According to DFT-r2SCAN, orthorhombic-I zirconia [Pbca] (at 300 K) has a median phonon MFP for thermal transport of 46 nm, a v_median of heat-carrying phonons of 3.8 km/s and a median lifetime of heat-carrying phonons of 10 ps.